DFT results

crystal & symmetry & system & theory & remark & result & expt. \\
\hline
orthorhombic Au$_{2}$SbSr$_{2}$ & #71 & (100) surface, 11.4 Å thick film & r2SCAN & - & DOS near E$_{F}$ (about ±0.2 eV) 0.274 states/eV per atom & - \\
monoclinic Hf$_{2}$PtS$_{3}$Se$_{3}$ & #8 & - & MS1 & - & computed direct gap E$_{g}$,dir 1.129 eV & - \\
Sr2GeO4 & P21/c & Pt substituting for Ge, 1 in 4 & PBEsol & - & total magnetization of the cell 2 μ_B; highest spin moment of any atom 0.706 μ_B & - \\
tetragonal IrSiSr & #129 & (100) surface, 6.1 Å thick film & r2SCAN & - & E$_{vac}$ − E$_{F}$ 3.0 eV & - \\
Ti2W2N3 & I4/mmm & neutral W interstitial, 35-atom cell, from the pure elements & PBEsol & - & defect formation energy 9.8 eV & - \\
RbSnCl3 & Amm2 & (010) surface, 19.0 Å film & rev-vdW-DF2 & doubtful: the cells may differ in a second way, such as a distortion that only some of them made, so their differences needn't come from the stated change & computed direct gap E$_{g}$,dir 1.935 eV & - \\
tetragonal Al$_{5}$CuIrNi$_{3}$ & #99 & (110) surface, 6.2 Å thick film & HISS & - & DOS near E$_{F}$ (about ±0.2 eV) 0.333 states/eV per atom & - \\
orthorhombic In$_{2}$S$_{4}$Sc & #74 & tin-for-indium substitution (4-fold site), site fraction 1/8 & r2SCAN+D3(BJ)-ATM & - & energy of substitution 0.6 eV & - \\
tetragonal C$_{4}$NbTi$_{4}$ & #87 & silicon-for-carbon substitution, site fraction 1/16 & r2SCAN & - & energy of substitution 3.5 eV & - \\
triclinic CdPbSe$_{4}$Sn$_{2}$ & #2 & indium-for-lead substitution, site fraction 1/4 & HSE06 & - & computed widest band gap in the vicinity of the Fermi level 0.234 eV; computed energy gap between occupied and unoccupied states 0.000 eV & - \\
trigonal CuPd$_{2}$Y$_{3}$ & #164 & - & r2SCAN & - & lattice parameter along the a axis 4.931 angstrom; c lattice constant 12.11 angstrom & - \\
rhombohedral Ba$_{2}$BiO$_{6}$Sb & #148 & - & HSE06 & - & computed widest band gap in the vicinity of the Fermi level 2.917 eV; computed energy gap between occupied and unoccupied states 2.917 eV & - \\
rhombohedral Bi$_{3}$Ir$_{4}$SbSe$_{4}$ & #146 & - & PET-MAD-S 1.6 (machine-learned potential) & - & VRH shear modulus G 73.68 GPa; VRH Young's modulus 184.0 GPa; frequency of the highest optical mode at Γ in the computed cell 216.0 cm⁻¹; ΔE$_{mix}$ vs. P213 IrBiSe and P213 IrSbSe 1.369 meV atom⁻¹; Poisson's ratio (Voigt–Reuss–Hill average) 0.248; longitudinal sound velocity v$_{l}$ (polycrystalline) 4.278 km s⁻¹ & - \\
monoclinic Pb$_{4}$Se$_{3}$Te & #12 & neutral antisite tellurium on the lead sublattice (site 1 of 5), 32-atom simulation cell & PBEsol & - & computed energy gap between occupied and unoccupied states 0.000 eV & - \\
cubic GaOSc$_{3}$ & #221 & - & v2-sregTM & - & DOS near E$_{F}$ (about ±0.4 eV) 0.646 states/eV per atom & - \\
tetragonal Hf$_{2}$NiSi$_{2}$ & #127 & - & r2SCAN & - & lattice parameter along the a axis 6.179 angstrom; c lattice constant 4.065 angstrom; volumetric mass density 10.10 g/cc; ⟨d$_{NN}$⟩ 2.480 angstrom; shortest interatomic contact 2.354 angstrom & - \\
monoclinic elemental silicon & #11 & - & HISS & - & computed direct gap E$_{g}$,dir 1.035 eV & Si (diamond, Fd-3m): smallest direct gap = 3.4 eV (approximate) \\
tetragonal NiV & #129 & neutral vacant vanadium site, Ni-rich limit, 32-atom supercell & PET-OMat-S (machine-learned potential) & - & defect formation energy 2.4 eV & - \\
Mg4AgGa5 & P4/mmm & (110) surface, 8.4 Å film & r2SCAN & - & computed bandgap 0.0 eV & - \\
tetragonal CHfInSc$_{2}$ & #123 & - & r2SCAN & - & DOS near E$_{F}$ (about ±0.4 eV) 0.388 states/eV per atom & - \\
cubic CoH$_{6}$Rb$_{3}$ & #225 & (110) surface, 11.9 Å thick film & HISS+SOC & - & computed bandgap 3.6 eV & - \\
hexagonal Al$_{2}$Pt$_{3}$Sc & #194 & neutral antisite platinum on the scandium sublattice, 48-atom simulation cell & r2SCAN & - & average outward relaxation of the first-neighbor shell around the defect -0.020 angstrom; maximum change in position of a host atom 0.094 angstrom & - \\
monoclinic Ag$_{2}$Au$_{3}$CuIn$_{2}$ & #8 & - & r2SCAN & - & ΔH$_{f}$ 0.0 eV atom⁻¹ & - \\
CaF2-type nickel disilicide & - & cobalt-for-silicon substitution, site fraction 1/32 & LDA & - & DOS near E$_{F}$ (about ±0.4 eV) 0.299 states/eV per atom & - \\